| formula | case | method | remark | mean length of the stretching bonds [Å] |
|---|---|---|---|---|
| OH-terminated amorphous SiO2 (4.1 OH nm⁻²) | band of the symmetric Si-C stretch of CH3 bonded to Si (mixed with the symmetric Si-O stretch of O bonded to two Si; motion of the slab's own bonds; one mode per cell) at the reacting site after the step O-H* + SiMe3(OEt) → O-SiMe3* + EtOH, 1.5 nm² cell | rev-vdW-DF2 | one small patch, and a learned potential made the glass; the product may have lower forms | 1.867 |